DFT results

α-Ga2O3 (nonmagnetic calculation) was studied in r2SCAN+rVV10, where its E_form equals -2.14 eV atom⁻¹. In the lab, Ga2O3 (C2/m) shows a formation enthalpy of -1089 kJ/mol (298.15 K).
Within r2SCAN, SrCdAlF7 (No. 64) is found to have an E_form of -3.58 eV atom⁻¹.
PtSb2S4 (No. 12) was studied in r2SCAN+rVV10, where its E_form equals -0.30 eV atom⁻¹.
Within HSE06, Zr3W2O10 (P21/c) is found to have an E_form of -2.87 eV atom⁻¹.